Computed values

With r²SCAN with spin–orbit coupling, we obtain for MgSO4·4H2O (space group No. 14) an energy separation of the spin-split valence bands of 0.00 meV, a k-linear spin-splitting coefficient of the valence band of 0.00 eV Å, a conduction-electron spin splitting of 0.00 meV and a spin-splitting parameter α of the conduction band of 0.00 eV Å.